DFT results

## tetragonal LaMnNiP2 [I-4m2, no. 119]
r2SCAN meta-GGA results
main component Vzz of the EFG tensor at P: -2.49 ×10²¹ V/m²
η of the EFG at P: 0.40

## Ba4GdPd3O12 [C2/m]
r2SCAN meta-GGA results
main component Vzz of the EFG tensor at Gd: -3.18 ×10²¹ V/m²
η of the EFG at Gd: 0.17
absolute value of the nuclear quadrupole coupling constant of gadolinium: 97.6 MHz
frequency of the uppermost Gd NQR line: 49.1 MHz

## beta-V3S
r2SCAN meta-GGA results
main component Vzz of the EFG tensor at S: 2.07 ×10²¹ V/m²
η of the EFG at S: 0.56
absolute value of the nuclear quadrupole coupling constant of sulfur: 3.48 MHz
frequency of the uppermost S NQR line: 1.83 MHz

## orthorhombic CaPd3P [Aea2, no. 41]
r2SCAN meta-GGA results
main component Vzz of the EFG tensor at P: -2.64 ×10²¹ V/m²
η of the EFG at P: 0.68